First-principles data

formula & symmetry & functional & ΔE$_f$ [eV atom⁻¹] \\
\hline
Lu$_2$Ni$_3$Si & P6$_3$/mmc & r2SCAN & -0.7 \\
BiGa(BO$_3$)$_2$ & C2 & HSE06 & -2.1 \\
CoMnPt$_2$O$_6$ & Cmmm & r2SCAN & -1.0 \\
Nb$_3$Ru & Cmmm & r2SCAN & -0.1 \\
Ni$_2$FeCl$_6$ & P4$_2$/mnm & r2SCAN+U & -1.0 \\
ScWO$_4$ & Cm & r2SCAN+U & -2.9 \\
CuHg$_2$InSe$_4$ & I-42m & r2SCAN & -0.4 \\
CrVMo2O6 & R3 & r2SCAN+U & -2.2 \\